When In,Nb-codoped polar orthorhombic ZrO$_2$ (Pca2₁) with 12.5% In and 12.5% Nb on the cation sites (σ = 0, single SQS configuration, Zr$_{24}$In$_4$Nb$_4$O$_{64}$) is calculated with r2SCAN+rVV10, the mean static permittivity (at fixed strain) is 26.4, the static permittivity along the long axis a (at fixed strain) is 22.3, the static permittivity along b (at fixed strain) is 28.3 and the static permittivity along the polar axis c (at fixed strain) is 28.6.

We ran DFT-LDA on polar orthorhombic HfO$_2$ (space group 29) with cation-site Y at 6.25% and compensating O vacancies on 1.56% of the O sublattice ((111) thin film under +2% biaxial strain, one quasirandom Hf$_{30}$Y$_2$O$_{63}$ supercell) (remark: not checked against measurements) and found that its mean static permittivity (at fixed strain) is 24.0, its static permittivity normal to the film (at fixed strain) is 22.7, its mean optical permittivity is 5.07, its static permittivity along the long axis a (at fixed strain) is 20.4, its static permittivity along b (at fixed strain) is 25.6 and its static permittivity along the polar axis c (at fixed strain) is 26.0.

When monoclinic ZrO$_2$, space group P21/c, doped with magnesium (3.12% of cation sites) and containing 1.56% compensating oxygen vacancies (polar-phase (111) in-plane lattice, ε$_∥$ = +2%, this phase in its lowest-energy epitaxial orientation, single quasirandom Zr$_{31}$MgO$_{63}$ supercell) is calculated with r2SCAN+rVV10 (remark: not checked against measurements), the mean static permittivity (at fixed strain) is 20.9, the static permittivity normal to the film (at fixed strain, with its long axis at about 55° to the film's normal, its twofold axis at about 55° to the film's normal and the normal within its obtuse angle) is 21.2, the mean optical permittivity is 4.95, the lowest principal static permittivity (at fixed strain) is 18.3, the middle principal static permittivity (at fixed strain) is 21.8 and the highest principal static permittivity (at fixed strain) is 22.5.

We ran DFT-LDA on Hf$_{0.5}$Zr$_{0.5}$O$_2$, tetragonal, S.G. P42/nmc, 6.25% of cation sites occupied by Sn (polar-phase (111) in-plane lattice, ε$_∥$ = 0%, this phase in its lowest-energy epitaxial orientation, single quasirandom Hf$_{15}$Zr$_{15}$Sn$_2$O$_{64}$ supercell) (remark: the same calculation in r2SCAN+rVV10 missed its lab check) and found that its mean static permittivity (at fixed strain) is 55.6, its static permittivity normal to the film (at fixed strain, with its fourfold axis at about 55° to the film's normal) is 60.1, its lowest principal static permittivity (at fixed strain) is 29.4, its middle principal static permittivity (at fixed strain) is 64.5 and its highest principal static permittivity (at fixed strain) is 72.9.

When anatase TiO2 with 1 Y for Ti and 1 F for O in 16 formula units (lowest arrangement found, stress-free, space group Pm, the ideal anatase cell's axes a ≤ b, single domain at 0 K and fixed strain) is calculated with DFT-LDA (remark: the same calculation in r2SCAN+rVV10 missed its lab check; the cell is polar, so this may be a frozen ferroelectric's response; its symmetry isn't settled), the mean static permittivity is 59.3, the static permittivity along a is 61.8, the static permittivity along b is 90.3 and the static permittivity along c is 25.8.

When the polar Pca2₁ phase of HfO$_2$ with 50 cat.% Zr (σ = 0, single SQS configuration, Hf$_{16}$Zr$_{16}$O$_{64}$) is calculated with DFT-LDA, the mean static permittivity (at fixed strain) is 22.7, the static permittivity along the long axis a (at fixed strain) is 20.1, the static permittivity along b (at fixed strain) is 25.1 and the static permittivity along the polar axis c (at fixed strain) is 23.0.

We ran r2SCAN+rVV10 with PBEsol's Born charges and ε∞ on TiO$_2$ in the rutile structure with Er on 2 of the Ti sites and 1 O site left vacant in 8 formula units (Imm2 symmetry, lowest in energy of the configurations tested, zero-stress cell, axes as in ideal rutile (a ≤ b), single domain at constant strain and 0 K) (remark: this method missed its lab check; undoped rutile TiO2 comes out much too soft) and found that its mean static permittivity is 34.0, its static permittivity along a is 30.2, its static permittivity along b is 30.2 and its static permittivity along c is 41.6.

We ran GGA-PBEsol on perovskite SrTiO3 with 1 La for Sr and 1 Al for Ti in 4 formula units (lowest arrangement found, (001) film at 0% biaxial strain, space group P1, pseudocubic axes a ≤ b, single domain at 0 K and fixed strain) (remark: the same calculation in r2SCAN+rVV10 missed its lab check; for one orientation of the dopants; the cell is polar, so this may be a frozen ferroelectric's response; omits the quantum motion that keeps real SrTiO3 non-polar) and found that its mean static permittivity is 115, its static permittivity normal to the film is 66.5, its static permittivity along a is 127, its static permittivity along b is 151 and its static permittivity along c is 66.5.

When rutile TiO$_2$ ((101) film clamped to the lattice of SnO2, space group Pc, the ideal rutile cell's axes, single domain at 0 K and fixed strain) is calculated with GGA-PBEsol (remark: the same calculation in r2SCAN+rVV10 missed its lab check; the cell is polar, so this may be a frozen ferroelectric's response; undoped rutile TiO2 comes out much too soft), the mean static permittivity is 87.9, the static permittivity normal to the film is 186, the static permittivity along a is 75.2, the static permittivity along b is 41.0 and the static permittivity along c is 147.

We ran GGA-PBEsol on polar orthorhombic (Pca21) ZrO2 with Zn on 3.12% of the cation sites and compensating vacancies on 1.56% of the O sites (stress-free, one quasi-random Zr31ZnO63 cell) and found that its mean static permittivity (at fixed strain) is 26.4, its static permittivity along the long axis a (at fixed strain) is 22.3, its static permittivity along b (at fixed strain) is 28.3 and its static permittivity along the polar axis c (at fixed strain) is 28.5.

We ran DFT-LDA on polar orthorhombic (Pca21) Hf0.5Zr0.5O2 with Gd on 12.5% of the cation sites and compensating vacancies on 3.12% of the O sites ((001) film at 0% biaxial strain, one quasi-random Hf14Zr14Gd4O62 cell) (remark: not checked against measurements) and found that its mean static permittivity (at fixed strain) is 24.2, its static permittivity normal to the film (at fixed strain) is 27.1, its mean optical permittivity is 5.17, its static permittivity along the long axis a (at fixed strain) is 20.8, its static permittivity along b (at fixed strain) is 24.8 and its static permittivity along the polar axis c (at fixed strain) is 27.1.

We ran GGA-PBEsol on rutile TiO2 with 2 Al for Ti and 1 O vacancy in 8 formula units (lowest arrangement found, (101) film at -1% biaxial strain, space group P1, the ideal rutile cell's axes, single domain at 0 K and fixed strain) (remark: the same calculation in r2SCAN+rVV10 missed its lab check; undoped rutile TiO2 comes out much too soft) and found that its mean static permittivity is 44.3, its static permittivity normal to the film is 65.3, its static permittivity along a is 30.5, its static permittivity along b is 29.9 and its static permittivity along c is 72.4.

When Al-doped tetragonal (P42/nmc) HfO$_2$ with Al on 6.25% of cation sites and compensating vacancies on 1.56% of O sites (polar-phase (111) in-plane lattice, ε$_∥$ = -1%, this phase in its lowest-energy epitaxial orientation, single quasirandom Hf$_{30}$Al$_2$O$_{63}$ supercell) is calculated with r2SCAN+rVV10 (remark: this method missed its lab check; the tetragonal cell is distorted, and is tetragonal only on average), the mean static permittivity (at fixed strain) is 26.3, the static permittivity normal to the film (at fixed strain, with its fourfold axis at about 55° to the film's normal) is 27.7, the lowest principal static permittivity (at fixed strain) is 19.6, the middle principal static permittivity (at fixed strain) is 26.6 and the highest principal static permittivity (at fixed strain) is 32.7.

When monoclinic Hf$_{0.5}$Zr$_{0.5}$O$_2$, space group P21/c, doped with strontium (6.25% of cation sites) and containing 3.12% compensating oxygen vacancies (σ = 0, single SQS configuration, Hf$_{15}$Zr$_{15}$Sr$_2$O$_{62}$) is calculated with r²SCAN, the mean static permittivity (at fixed strain) is 19.1, the lowest principal static permittivity (at fixed strain) is 16.0, the middle principal static permittivity (at fixed strain) is 20.3 and the highest principal static permittivity (at fixed strain) is 20.9.

We ran DFT-LDA on (Al, Nb) co-doped SrTiO$_3$ perovskite (1 Al and 1 Nb on Ti sites per 4 f.u.) (lowest arrangement found, stress-free, space group P4/m, pseudocubic axes a ≤ b ≤ c, single domain at 0 K and fixed strain) (remark: the same calculation in r2SCAN+rVV10 missed its lab check; functionals disagree over twofold along one direction; omits the quantum motion that keeps real SrTiO3 non-polar) and found that its mean static permittivity is 87.4, its static permittivity along a is 84.5, its static permittivity along b is 84.5 and its static permittivity along c is 93.3.

When polar orthorhombic (Pca21) ZrO2 with Gd on 3.12% of the cation sites and Nb on 3.12% of the cation sites (stress-free, one quasi-random Zr30GdNbO64 cell) is calculated with HSE, the mean static permittivity (at fixed strain) is 25.5, the static permittivity along the long axis a (at fixed strain) is 21.4, the static permittivity along b (at fixed strain) is 27.7 and the static permittivity along the polar axis c (at fixed strain) is 27.6.